Simulation summary

We ran DFT-r2SCAN on Y4InN5 (P2/m) and found that its heat of formation is -1.5 eV/atom.
When LaAlO3 (P-1) is calculated with DFT-r2SCAN, the heat of formation is -3.5 eV/atom. Measurements on LaAlO3 (perovskite, R-3c) find a formation enthalpy of -1801.6 kJ/mol (298 K).
When Mn3PtSi4 (R3) is calculated with DFT-r2SCAN, the heat of formation is -0.3 eV/atom.
When Au2GeMoO6 (P2_1/m) is calculated with DFT-r2SCAN, the heat of formation is -1.3 eV/atom.